The band of the O-H stretch of OH bonded to three Zn (3 modes per cell) at the reacting site before the step O-H* + HfCl4 → O-HfCl3* + HCl on hydroxylated (0001) face of wurtzite-phase ZnO with bridging OH at an areal density of 5.6 nm⁻² (1.1 nm² supercell) was studied in rev-vdW-DF2 (remark: the slab has an unscreened polarization field), where its mean bond distance of the stretching bonds equals 0.972 angstrom.
Within DFT-r2SCAN, hexagonal ZnO (P63mc) in which I substitutes for 1.39% of the O (dopant concentration 5.9×10²⁰ cm⁻³) (neutral dopants on a regular lattice, r2SCAN cell of the dopant-free crystal, SOC off) (remark: not checked against measurements) is found to have a shift of the valence band maximum on doping, referenced to the host atomic cores of 0.007 eV, a spectral weight retained by the valence band edge of 95 %, an iodine character of the valence band edge of 0.4 %, an EC(doped) − EC(undoped) with the host cores aligned of 0.018 eV, a CBM spectral weight of 97 % and an I contribution to the conduction band minimum of 0.7 %.
An O atom (bonded to 1 Ga and 2 Zn; 2.92 Å from the defect) at interstitial H (charge -1; as a hydroxyl; nearest metals Zn at 2.2 Å, Zn at 2.3 Å, Zn at 2.3 Å, Zn at 2.4 Å and Zn at 2.5 Å) in a-GaZnO (Ga:Zn = 1:5) was studied in HSE06 on r2SCAN geometries (remark: such values missed their lab check; a learned potential made the glass; it may ionize in a larger cell; metals trap two of the electrons, and in HSE06 such forms are almost never as stable as charge +1), where its ¹⁷O quadrupole coupling constant (C_Q) equals 5.12 MHz.
Within ωB97M-V/SMD//B3LYP-D4, the aqueous cleavage of the Si-H bond of Si(SiH3)(OH)2-H (a cluster model of silicon) by NH2O⁻ (3 further explicit waters, etchant at 1 mol/L, associative path) (remark: this method missed its lab check) is found to have a ΔEel(separated reactants → reactant complex) of -88.7 kJ mol⁻¹, an E_elec rel. to isolated reactants (TS1, Si-O formation/H transfer) of -48.7 kJ mol⁻¹, an electronic energy of INT1 (adduct) relative to the isolated reactants of -85.4 kJ mol⁻¹, a ΔE(TS2, Si–H cleavage) relative to separated reactants of -18.0 kJ mol⁻¹, an INT2 electronic energy relative to infinitely separated reactants (bond broken, new substituent on the central atom) of -45.6 kJ mol⁻¹ and an electronic energy of the third transition state (hydrogen transfer) with respect to the separated reactants of -35.9 kJ mol⁻¹.
Within rev-vdW-DF2 on r2SCAN+rVV10 geometries, the reaction Ta-N + H2 → Ta-H + H-N of one molecule with one Ta-N bond in Ta3N5 with an amorphous structure (representative scissile bond of 2.18 Å, attacked Ta center 6-fold coordinated by N, departing N 3-fold by Ta, angled 92° and 95° from that bond) (remark: barely checked against measurements; a learned potential made the glass; probably about 0.2 eV too low, to judge by coupled cluster on molecules; the search is unsure in glasses with a metal; the attacked bond doesn't fully break) is found to have a saddle-point energy (isolated molecule + pristine glass taken as zero) of 1.96 eV.
A Zn atom (neighbours O at 1.82, 1.88 and 1.94 Å; nearest metal Ga at 2.72 Å; 3.38 Å from the defect) at an O vacancy (charge +2; the missing O was bonded to 1 In, 1 Ga and 2 Zn; nearest metals Ga at 2.5 Å, In at 2.6 Å, Zn at 2.6 Å, Zn at 3.4 Å and Ga at 3.5 Å) in amorphous indium gallium zinc oxide with an atomic ratio of In:Ga:Zn = 1:2:1 was studied in HSE06 on r2SCAN geometries (remark: such values missed their lab check; a learned potential made the glass), where its electric quadrupole interaction constant C_Q(⁶⁷Zn) equals 52.0 MHz and its electric field gradient asymmetry parameter equals 0.73.
Within PBEsol ΔSCF on r2SCAN+rVV10 geometries, an O atom (in C6O6W; bonded to C; 3.3 Å above the adsorbate-free surface's top heavy atom; one of 3 alike) of reacted W(CO)6 (turned into C6H2NO6W (with NH2 from the slab, on Hf)) on amine-functionalized monoclinic HfO2(001) bearing 3.8 bridging NH2 and 3.8 bridging OH groups per square nanometer (coverage 0.95 × 10¹⁴ cm⁻²) (remark: its lab check passed, but had no case like this; the surface is metastable, as it has a lower form; other products may be lower) is found to have an O 1s core ionization energy (relative to the vacuum level of the surface with no adsorbate, calibrated using one experimental peak) of 537.73 eV and an EB(O 1s) − EB(substrate O 1s) of 2.91 eV.
Pt on Si's site next to interstitial Na in diamond cubic Si (space group Fd-3m) (charge 0, spin 1/2, about C1 symmetry, nucleus: Si with 4 Si at 2.35 to 2.50 Å and 1 Na at 2.74 Å, 3.89 Å from the atom with the most spin) was studied in DFT-HSE06 (remark: the ground state is unsure), where its Voronoi spin population of the atom equals 0.036 electrons, its s-projected spin magnetization within the atom's PAW sphere equals 0.003 electrons, its p-orbital spin population in the atom's PAW sphere equals 0.011 electrons and its d contribution to the site's PAW-sphere spin magnetisation equals 0.001 electrons.
Within HSE06 on r2SCAN geometries, an O atom (bonded to 2 Ga and 1 Zn; 3.11 Å from the defect) at interstitial H (charge -1; as H on metal; nearest metals Ga at 1.6 Å, Ga at 2.3 Å, Ga at 2.6 Å, Ga at 3.0 Å and Ga at 3.2 Å) in amorphous Ga-Zn oxide (Ga:Zn = 5:1) (remark: such values missed their lab check; a learned potential made the glass; usually not the lowest form at this charge) is found to have a ¹⁷O quadrupole coupling constant (C_Q) of 4.34 MHz.
Within DFT-r2SCAN, a single N atom inserted into amorphous Ru70Ta30 (averaged over supercells, most stable site in each) (remark: a most stable site has a host atom moved to another place, and a lower one may have been missed; a learned potential made the glass) is found to have a d_min(N–host) of 2.03 angstrom and a number of host atoms coordinating N of 5.
Within G0W0@ωB97X-D3(BJ)//ωB97X-D3(BJ), gaseous P(SiH3)3 (name: tris(silyl)phosphine) is found to have a negative of the energy of occupied level 1 relative to vacuum, counted from the highest, degenerate levels grouped of 9.7 eV, a negative of the energy of occupied level 2 relative to vacuum, counted from the highest, degenerate levels grouped of 10.8 eV, a negative of the energy of occupied level 3 relative to vacuum, counted from the highest, degenerate levels grouped of 12.5 eV, a negative of the energy of occupied level 4 relative to vacuum, counted from the highest, degenerate levels grouped of 13.2 eV, a negative of the energy of occupied level 5 relative to vacuum, counted from the highest, degenerate levels grouped of 13.5 eV and a negative of the energy of occupied level 6 relative to vacuum, counted from the highest, degenerate levels grouped of 16.5 eV.
Within LAK on r2SCAN geometries, an O atom (bonded to 2 In and 1 Ga; 3.97 Å from the defect) at an O vacancy (charge +2; the missing O was bonded to 1 In and 2 Ga; nearest metals Ga at 1.8 Å, In at 1.9 Å, Ga at 2.9 Å, Ga at 3.2 Å and In at 3.7 Å) in a-InGaO (In:Ga = 1:1) (remark: such values missed their lab check; a learned potential made the glass) is found to have a ¹⁷O quadrupole coupling constant (C_Q) of 4.28 MHz.
Within r2SCAN on HSE06 geometries, Ir on Si's site in beta-Si3N4 (space group P63/m) (charge -2, spin 1/2, about C1 symmetry, nucleus: Si with 4 N at 1.63 to 1.75 Å, 3.16 Å from the atom with the most spin) (remark: the ground state is unsure; the isotropic part lacks core polarization) is found to have a ²⁹Si a_iso of -8.15 MHz and an axial spin-dipolar term b of the ²⁹Si A-tensor (A∥ = a_iso + 2b) of -1.12 MHz.
Within optB86b-vdW on r2SCAN geometries, dissolved Ag in TaN (space group P-62m) (rich limits set by the pure elements or spontaneous vacancies, ignoring other compounds) (remark: the same calculation in r2SCAN missed its lab check; may not be converged with the cell's size; this route is in doubt) is found to have a Q (V_Ta mechanism, equilibrium, Ta-rich, from the most stable site) of 6.87 eV and an activation energy for Ta-vacancy-mediated diffusion at equilibrium under N-rich conditions, referenced to the most stable site of 4.19 eV.
Within RPBE ΔSCF on r2SCAN+rVV10 geometries, a surface Mo atom (bonded to 10 Mo, and to 3 C of the adsorbate; 0.1 Å above the adsorbate-free surface's top heavy atom) beside the adsorbed product of the step CoCp2 → Co(C5H5)* + C5H5* on pristine Mo(110) (coverage 0.89 × 10¹⁴ cm⁻²) (remark: its lab check passed, but had no case like this; the product may have lower forms) is found to have an EB(Mo 3d5/2) (EF = 0, calibrated to one experimental line) of 227.78 eV and an EB(Mo 3d5/2) − EB(substrate Mo 3d5/2) of -0.12 eV.
Within DFT-PBEsol, polar orthorhombic (Pca21) ZrO2 with Mg on 3.12% of the cation sites, compensating vacancies on 1.56% of the O sites and uncompensated vacancies on 1.56% of the O sites (stress-free, one quasi-random Zr31MgO62 cell) (remark: not checked against measurements) is found to have an average low-frequency dielectric constant at constant strain of 26.6, a mean high-frequency relative permittivity of 5.65, an εa at fixed strain (static, long axis) of 22.4, a strain-clamped static dielectric constant εbb of 28.3 and a static dielectric constant along the polar c axis at fixed strain of 29.3.